DFT results

Compound	Space group	Case	Method	Remark	Result	experiment
trigonal Bi₂Pt	P31m	Pb-on-Bi substitution (Pb_Bi) (site 3 of 3), 16.7% Pb-doped	DFT-PBEsol	-	DOS near EF (about ±0.4 eV) 0.437 states/eV per atom	-
chalcopyrite MgN₂Si	-	(110) surface, 9.8 Å thick film	DFT-PBEsol	-	γ_surf 2.22 J/m2	-
CuSnO2	P4mm	sheet, 1 layer	rev-vdW-DF2	-	heat of formation -0.90 eV atom⁻¹	-
CrNi₃ intermetallic	P6̄m2	-	MEAM (force field)	-	shear modulus (VRH average) 73.18 GPa; E_VRH 193.5 GPa; C11 301.3 GPa; C12 146.9 GPa; C13 100.5 GPa; C33 336.4 GPa	-
Ta2Nb2AsP3	C2	Se substituting for As, 1 in 4	DFT-PBE	doubtful: it includes the strain energy of another functional's geometry	energy of substitution 0.04 eV	-
indium gallium nitride (InGaN₂)	Pmc2₁	neutral Ga-site vacancy (V_Ga), supercell size: 32 atoms	PBE+D3	-	net spin magnetisation per cell 3 μB; largest atomic spin magnetic moment 0.737 μB	-
Cd₅S₂Se₂Te	I4̄m2	-	DFT-r2SCAN	-	atomic volume 28.6 Å^3/atom	-
β-InSe	-	-	PET-MAD-S 1.6+D3(BJ) (machine-learned potential)	-	heat of formation -0.67 eV atom⁻¹	InSe (phase not stated): formation enthalpy -28.2 kcal/mol (298 K, combustion calorimetry)
Al₂As₅B₃	C2	(100) surface, 4.1 Å thick film	DFT-r2SCAN	-	conduction band minimum below the vacuum level 4.26 eV	-
tantalum molybdenum nitride (Ta₅MoN₆)	P3̄1m	neutral antisite Mo on the Ta sublattice (Mo_Ta) (site 2 of 3), supercell size: 36 atoms	DFT-PBE	-	DOS near EF (about ±0.4 eV) 0.339 states/eV per atom	-
indium sulfide (InS)	-	two-dimensional (2D) nanosheet	DFT-PBE	-	conduction band minimum below the vacuum level 4.66 eV	-
chromium arsenide (CrAs)	-	(010)-oriented slab, ca. 7 Å thick	DFT (LDA)	-	DOS near EF (about ±0.2 eV) 0.820 states/eV per atom; spin polarization near the Fermi level 42.72 %; largest atomic spin magnetic moment 2.585 μB	-
rubidium copper oxide (Rb₃CuO₂)	P2₁/c	Cs-on-Rb substitution (Cs_Rb) (site 2 of 3), 1 out of 12	DFT-PBE	doubtful: it includes the strain energy of another functional's geometry	energy of substitution 0.09 eV	-
GeSi2N4	P21/m	neutral N vacancy (site 2 of 4), 28-atom cell	DFT (LDA)	doubtful	net spin magnetisation per cell 0.397 μB; largest atomic spin magnetic moment 0.055 μB	-
AuCu3-type Pd₃Sc	-	(111) surface, 6.8 Å thick film	WC	-	DOS near EF (about ±0.2 eV) 0.640 states/eV per atom	-
As₂Mg₃P₄	P4̄3m	-	PET-MAD-S 1.6 (machine-learned potential)	-	atomic volume 22.0 Å^3/atom	-
aluminum lead tantalum oxide (AlPb₂TaO₆)	Pmm2	F-on-O substitution (F_O) (site 4 of 5), 8.33% F-doped	DFT-PBE	doubtful	net spin magnetisation per cell 0.122 μB; largest atomic spin magnetic moment 0.049 μB	-
As₃Nb₄P	Cm	(010) surface, 6.8 Å thick film	DFT-PBEsol	-	DOS near EF (about ±0.2 eV) 0.529 states/eV per atom	-
MnZn	Pm-3m	(110) surface, 17.0 Å film	DFT (LDA)	not the ground state	vacuum work function 4.56 eV	-
ferrite (Fe)	-	(111) surface, 10.6 Å thick film	EAM (force field)	-	γ_surf 2.00 J/m2	Fe (δ, Im-3m): mean surface energy 1.91 J/m² (at melting point, in argon, zero creep)
Ni3SO6	R3	neutral Ni vacancy (site 2 of 3), 40-atom cell	DFT-PBE	-	net spin magnetisation per cell 8 μB; largest atomic spin magnetic moment 1.399 μB	-
tantalum tin selenide (TaSn₃Se₈)	P2/m	two-dimensional (2D) nanosheet, 1 layer thick	DFT-PBEsol	doubtful: it includes the strain energy of another functional's geometry	heat of formation -0.36 eV atom⁻¹	-
Cd₂IP	R3m	(112̄0) surface, 4.3 Å thick film	DFT-r2SCAN	-	calculated minimum direct energy gap 2.879 eV	-
cadmium mercury telluride (Cd₃Hg₂Te₅)	I4̄m2	(100) surface, 9.2 Å thick film	DFT-PBEsol	-	conduction band minimum below the vacuum level 4.17 eV	-
Nb2CS2	R-3m	sheet, 3 layers	DFT (LDA)	-	DOS near EF (about ±0.2 eV) 0.320 states/eV per atom	-
zinc-blende GeSi	F4̄3m	-	DFT-PBEsol	-	maximum phonon frequency at Γ (simulation cell) 406.6 cm^-1	-
C₈GeSi₆Sn	Cm	-	DFT-PBE	-	atomic volume 11.5 Å^3/atom	-
SnGeTe2Se2	-	sheet	PBE+SOC	-	vacuum work function 5.19 eV	-
tantalum tungsten silicide (TaWSi₄)	C2/m	neutral W-site vacancy (V_W), supercell size: 36 atoms	r2SCAN+SOC	-	DOS near EF (about ±0.4 eV) 0.279 states/eV per atom	-
AlClO	Pmmn	two-dimensional (2D) nanosheet, 2-layer	HSE06@PBE	-	ionization potential 8.89 eV	-
β-SbO2	C2/c	(001) surface, 14.3 Å film	MACE-MPA-0 (machine-learned potential)	-	γ_surf 1.19 J/m2	-
Ag₅In₃ intermetallic	P3̄m1	Zn-on-Ag substitution (Zn_Ag) (site 2 of 3), 1 out of 20	DFT-PBE	-	energy of substitution -0.06 eV	-